Computed values

amorphous Ga-Zn oxide (Ga:Zn = 5:1), Zn atom (neighbours O at 1.91, 2.00 and 2.12 Å; H at 1.73 Å; nearest metal Ga at 3.24 Å; 1.73 Å from the defect) at an O vacancy holding one H (charge 0; as H on metal; the missing O was bonded to 2 Ga and 1 Zn; nearest metals Ga at 1.6 Å, Ga at 1.9 Å, Zn at 2.3 Å, Ga at 3.0 Å and Ga at 3.3 Å); HSE06 on r²SCAN geometries (remark: not checked against measurements; a learned potential made the glass; the isotropic part lacks core polarization; this form is never the stable one in HSE06); isotropic ⁶⁷Zn hyperfine coupling 113 MHz; principal ⁶⁷Zn hyperfine value (smallest in size) 105 MHz; principal ⁶⁷Zn hyperfine value (middle in size) 107 MHz; principal ⁶⁷Zn hyperfine value (largest in size) 125 MHz